DFT results

We ran DFT (r2SCAN) on neutral Va_Ir in Ba2Ir3O9 (I23, No. 197) (Ir-rich conditions) and found that its formation energy is 3.8 eV.

We ran hybrid DFT (HSE06) on Va_Zn in ZnTi(BO3)2 (P21/c, No. 14) and found that its transition level above valence band (+2/+1) is 0.77 eV and its transition level below conduction band (+2/+1) is 3.61 eV.

When a (110)-oriented surface of La8Nb7O22 (Ccc2, No. 37) (O termination above O and NbO) is calculated with DFT (r2SCAN), the work function is 2.4 eV.

We ran DFT (r2SCAN) on neutral Va_B in β-iron monoboride (B-rich conditions) and found that its unrelaxed formation energy is 1.01 eV and its change of net moment is 0.1 μB.

When a (011)-oriented surface of CrWN2 (Amm2, No. 38) (Cr termination above W) is calculated with DFT (r2SCAN), the work function is 5.0 eV.

When a (001)-oriented surface of CsCuS4 (P212121, No. 19) (Cs termination above S) is calculated with r2SCAN+rVV10, the outer atoms move out from slab middle (Cs) is -0.14 Å.

When a (010)-oriented surface of CuNiF4 (P21/c, No. 14) (2 F termination above CuNi, from the bulk band edges) is calculated with hybrid DFT (HSE06), the ionization energy is 9.3 eV.

When Sr2NiIr (R3m, No. 160) is calculated with r2SCAN+rVV10, the formation energy is -0.2 eV/atom.

When Va_O in Bi2Si3O9 (P63/m, No. 176) (6h position, fractional coordinates 0.06, 0.81, 0.25) is calculated with hybrid DFT (HSE06) (remark: further charges may be stable), the transition level above valence band (+2/0) is 2.34 eV, the transition level below conduction band (+2/0) is 2.74 eV, the transition level above valence band (0/-1) is 4.78 eV and the transition level below conduction band (0/-1) is 0.31 eV.

When S_Se in Rb2Se2 (P-62m, No. 189) (2e Wyckoff site, (x, y, z) = (0, 0, 0.3)) is calculated with r2SCAN+rVV10 with HSE06 band edges, the transition level above valence band (0/-2) is 1.84 eV and the transition level below conduction band (0/-2) is 0.04 eV.

We ran DFT (r2SCAN) on a (100)-oriented surface of Sc2Nb3Ge4 (Pnma, No. 62) (3 Ge termination above 3 Nb) and found that its surface energy is 2.0 J/m2.

We ran PBE0 on the N_O–F_O pair in monoclinic gallium oxide (remark: F_O–N_O(+4) may not be converged) and found that its transition level above valence band (+4/+2) is 1.04 eV.